{"compound": "orthorhombic Mg2KCsSbAs", "space_group": "Imm2, #44", "method": "HSE06", "density [g/cm³]": 3.533, "mean distance to the nearest neighbour [Å]": 3.054, "lattice constant a [Å]": 6.690, "lattice constant b [Å]": 6.723, "lattice constant c [Å]": 17.44, "mean distance from Sb to its 4 nearest neighbours [Å]": 2.928}
{"compound": "hexagonal Al3Ti4", "space_group": "P6/mmm, #191", "method": "PBEsol+DMFT", "largest lasting moment of a d shell in the paramagnet [μB]": 0.160, "largest instantaneous moment of a d shell [μB]": 1.658, "mass enhancement of the quasiparticles": 1.194}
{"compound": "tetragonal GaAlNi2", "space_group": "P4/mmm, #123", "method": "PET-OMat-S (machine-learned potential)", "remark": "without LO-TO splitting", "highest zone-center phonon [cm-1]": 312}
{"compound": "tetragonal TlCs4I4Cl", "space_group": "I4, #79", "system": "-1.6% uniaxial deformation along [100]", "method": "PET-OMAD-S (machine-learned potential)", "lowest optical phonon at the zone centre (negative if imaginary) [cm⁻¹]": 19.51}